Calculated properties

According to WC, Ir2Y3Zn in No. 123 (on the lattice of Y3Ir2Au) (remark: doubtful) has an electronic density of states near the Fermi level (within about 0.2 eV) of 0.526 states/eV per atom.
According to rVV10, F2LiMn3S4 in No. 164 (+2% uniaxial strain along [11-20], other dimensions held) has an electronic density of states near the Fermi level (within about 0.2 eV) of 0.385 states/eV per atom, a degree of spin polarisation around E_F of 64.47 %, a largest on-site spin moment of 3.998 μB, an E(ε) − E(0) of 2.051 meV/atom and a uniaxial stress (tension positive) of 2.037 GPa.
According to WC, L12 TiPd3 in Pm-3m (-1.5% uniaxial strain along [111]) (remark: doubtful: the average over energy may be far from the value at the Fermi level itself, and can even change the other way) has an electronic density of states near the Fermi level (within about 0.2 eV) of 0.578 states/eV per atom and a Fermi velocity averaged over the Fermi surface of 2.047 10⁵ m/s.
At the HSEsol level, C5VW4 in No. 187 shows an electronic density of states near the Fermi level (within about 0.2 eV) of 0.219 states/eV per atom.
According to r²SCAN, CuGa2Ir2Ti2V in No. 115 has an electronic density of states near the Fermi level (within about 0.2 eV) of 0.215 states/eV per atom, a degree of spin polarisation around E_F of 31.47 % and a largest on-site spin moment of 2.126 μB.
According to r²SCAN, Ge4NbV4 in No. 87 has an electronic density of states near the Fermi level (within about 0.2 eV) of 0.724 states/eV per atom.
According to r²SCAN, AuPt3 in I4/mmm has an electronic density of states near the Fermi level (within about 0.2 eV) of 1.327 states/eV per atom, a Fermi velocity averaged over the Fermi surface of 3.229 10⁵ m/s, an unscreened plasma energy averaged over polarisation directions of 5.963 eV, a Drude ħω_p (ab-plane component) of 6.111 eV, a Drude ħω_p (c-axis component) of 5.657 eV and a product of resistivity and electron mean free path, averaged over directions of 6.839 10⁻¹⁶ Ω m².
At the HSE level, HfS3TeZr in No. 156 (-0.5% biaxial strain in the (0001) plane) shows an electronic density of states near the Fermi level (within about 0.2 eV) of 0.172 states/eV per atom.